Simulation summary

When a neutral V_P center (site 1 of 4) in P in Amm2 (24-atom host supercell) is calculated with rVV10 (remark: doubtful), the net spin moment of the cell is 0.481 μB and the largest spin moment on one atom is 0.069 μB. We ran r²SCAN on a Mn_Al center in monoclinic AlNbO₄ in C2/m (1 in every 6 substituted) and found that its net spin moment of the cell is 4 μB and its largest spin moment on one atom is 3.389 μB. When a neutral Rhᵢ center in rubidium potassium rhodium chloride (Rb₂KRhCl₆) in P3̄m1 (30-atom host supercell) is calculated with r2SCAN+D3(BJ)-ATM, the net spin moment of the cell is 1 μB and the largest spin moment on one atom is 0.388 μB. When a Bi_Sn center in calcium tin oxide (Ca₆SnO₈) in Fm3̄m (1 in every 4 substituted) is calculated with r²SCAN, the net spin moment of the cell is 0.999 μB and the largest spin moment on one atom is 0.158 μB. We ran GGA-PBEsol on a vanadium substitutional on Cd in cadmium arsenide (CdAs₂) in I4₁22 (1 in every 16 substituted) (remark: doubtful: the moment doesn't fit the electron count, so bands are partly filled on this k-mesh) and found that its net spin moment of the cell is 2.75 μB and its largest spin moment on one atom is 2.284 μB. We ran r²SCAN on Si substituting for P in BaMnP2Se8 in P-3 (1 in 6) (remark: doubtful: the moment doesn't fit the electron count, so bands are partly filled on this k-mesh) and found that its net spin moment of the cell is 8.215 μB and its largest spin moment on one atom is 3.444 μB. When an Au_Sc center in 2H-ScCuO₂ (1 in every 8 substituted) is calculated with TASK, the net spin moment of the cell is 2 μB and the largest spin moment on one atom is 0.788 μB. We ran GGA-PBEsol on a P_O center (site 2 of 3) in Sr₂MnGe₂O₇ melilite (1 in every 28 substituted) and found that its net spin moment of the cell is 19 μB and its largest spin moment on one atom is 4.012 μB. We ran vdW-DF on a Nb_V center (9-fold site) in strontium vanadium oxide (SrV₃O₇) in Pmmn (1 in every 12 substituted) and found that its net spin moment of the cell is 12 μB and its largest spin moment on one atom is 1.034 μB. We ran HSE12s on a neutral Sr_Ir center in double perovskite Sr₂CeIrO₆ (40-atom host supercell) and found that its net spin moment of the cell is 5 μB and its largest spin moment on one atom is 1.281 μB. We ran PBEsol+D3(BJ) on a neutral V_P center (site 5 of 7) in indium gallium aluminum phosphide (InGaAl₅P₇) in R3m (42-atom host supercell) (remark: doubtful: the moment doesn't fit the electron count, so bands are partly filled on this k-mesh) and found that its net spin moment of the cell is 0.859 μB and its largest spin moment on one atom is 0.207 μB. When S substituting for Sb in SrMn2Sb2 in P-3m1 (1 in 12) is calculated with GGA-PBEsol (remark: doubtful), the net spin moment of the cell is 0.098 μB and the largest spin moment on one atom is 3.741 μB.